Calculated properties

Calculations on orthorhombic Y₂BiTe [Imma, No. 74] with TM (remark: doubtful: it includes the strain energy of another functional's geometry) yield a relative energy vs. R-3m ordering of -3.068 meV atom⁻¹.
Calculations on Sc4Sb3Se [Cmmm] (+1% biaxial strain in the (001) plane) with LAK yield a DOS near EF (about ±0.2 eV) of 0.297 states/eV per atom.
Calculations on tetragonal Rb₂TeO₂F₄ [I4/m, No. 87] with evGW@r2SCAN yield a calculated lowest direct band-gap energy E_dir of 8.534 eV and an optical transition energy (median) of 18.81 eV.
Calculations on H3Se2 [P1] with r2SCAN+D3(BJ) yield an average volume per atom of 16.4 Å³/atom.
With PET-OMat-S (machine-learned potential), we obtain for orthorhombic LaPt₄In [Cmmm, No. 65] an incompressibility of 142 GPa.
Calculations on Ti5In4Ga [P4/mmm] with OFR2 yield a DOS near EF (about ±0.2 eV) of 0.775 states/eV per atom.
Calculations on Hg2Zn5S7 [I-4m2] (-2% biaxial strain in the (001) plane) with DFT (PBEsol) yield an average volume per atom of 20.5 Å³/atom.
With DFT (PBEsol), we obtain for hexagonal TaNbPd₆ [P-6m2, No. 187] (under biaxial strain of -2% in the (11-20) plane) an average volume per atom of 14.6 Å³/atom.
Calculations on hexagonal Pt₂Si₃ [P6₃/mmc, No. 194] with HSE12s yield a calculated band-gap energy of 0.00 eV.
With DFT (PBEsol), we obtain for Al4InP2Sb3 [Imm2] (-0.75% uniaxial strain along [001]) an average volume per atom of 26.3 Å³/atom.
With AM05, we obtain for hexagonal Sc₃Pd₂In₄ [P-6, No. 174] an average volume per atom of 19.9 Å³/atom.
Calculations on tetragonal ScAsS₄ [I-4, No. 82] with DFT (PBEsol) yield an average electron effective mass of 1.95 m_e.